Simulation summary

Formula, System, Theory, Remark, Energy with respect to surface-adsorbed B [eV]
interstitial B in the subsurface of Si-terminated PtSi(011), "cell axes with b < a < c, 1.3 B/nm², most stable site within the top 2.37 Å", RPBE on rescaled rev-vdW-DF2 geometries, "the same calculation in rev-vdW-DF2 missed its lab check on pure metals; a host atom moved far off its site; reference state: metastable, as a structure with a displaced host atom lies lower", 0.52